Calculated properties

Within HISS, B11 TiAg [P4/nmm, #129] (uniaxial strain ε = +2.4% along [110]) is found to have a DOS near E_F (about ±0.2 eV) of 0.292 states/eV per atom, a ⟨v_F⟩ of 4.477 10⁵ m/s, an E(ε) − E(0) of 1.976 meV per atom and a uniaxial stress (tension positive) of 1.817 GPa.
PtPdGeSi [Pmn21, #31] was studied in GGA-PBEsol, where its DOS near E_F (about ±0.2 eV) equals 0.256 states/eV per atom, its Voigt–Reuss–Hill shear modulus equals 63.36 GPa, its Young's modulus (Voigt–Reuss–Hill average) equals 168.7 GPa, its Voigt-Reuss-Hill Poisson ratio ν_VRH equals 0.331, its v_L (polycrystal) equals 4.806 km s⁻¹ and its polycrystalline transverse sound velocity equals 2.416 km s⁻¹.
Within revTPSS, barium hafnium antimonide (BaHfSb2) [R-3m, #166] is found to have a DOS near E_F (about ±0.2 eV) of 0.233 states/eV per atom and a ⟨v_F⟩ of 6.163 10⁵ m/s.
Ag2Zn3Al [R-3m] was studied in HSE, where its DOS near E_F (about ±0.2 eV) equals 0.243 states/eV per atom.
intermetallic Ru3ZnAl4 [Pmmm, #47] was studied in GGA-PBEsol, where its DOS near E_F (about ±0.2 eV) equals 0.333 states/eV per atom, its Voigt–Reuss–Hill shear modulus equals 77.73 GPa, its Young's modulus (Voigt–Reuss–Hill average) equals 204.4 GPa, its Voigt-Reuss-Hill Poisson ratio ν_VRH equals 0.315, its v_L (polycrystal) equals 6.238 km s⁻¹ and its polycrystalline transverse sound velocity equals 3.243 km s⁻¹.
Experiment gives FeTe (P4/nmm) an ordered moment of 2.3 μB (for Fe, approximate). Within PBEsol+SOC, NiAs-type ferrous telluride is found to have a DOS near E_F (about ±0.2 eV) of 0.849 states/eV per atom, a largest atomic spin magnetic moment of 1.489 μB and a maximum absolute m_orb over all atomic sites of 0.052 μB.
calcium thallium nitride (CaTlN) [P4/nmm, #129] was studied in LDA, where its DOS near E_F (about ±0.2 eV) equals 0.137 states/eV per atom.
Within r²SCAN, intermetallic Zr2CuPdAl2 [C2/m, #12] (remark: doubtful: two programs disagree under PBEsol) is found to have a DOS near E_F (about ±0.2 eV) of 0.541 states/eV per atom and a largest atomic spin magnetic moment of 0.709 μB.
TiHfGa6 [P4/mmm] was studied in LDA (remark: doubtful), where its DOS near E_F (about ±0.2 eV) equals 0.519 states/eV per atom.
Within HISS, NiAsTe [Pmn21] (on the lattice of NiAsSe) is found to have a DOS near E_F (about ±0.2 eV) of 0.350 states/eV per atom.
RaPdI6 [R-3m] was studied in GGA-PBEsol, where its DOS near E_F (about ±0.2 eV) equals 0.305 states/eV per atom, its Voigt–Reuss–Hill shear modulus equals 9.25 GPa, its Young's modulus (Voigt–Reuss–Hill average) equals 24.07 GPa, its C11 equals 24.32 GPa, its C12 equals 12.62 GPa and its C13 equals 19.48 GPa.
Within GGA-PBEsol, calcium arsenide (CaAs2) [C2/m, #12] is found to have a DOS near E_F (about ±0.2 eV) of 0.294 states/eV per atom and a relative energy vs. the P21/m polymorph of 99.75 meV per atom.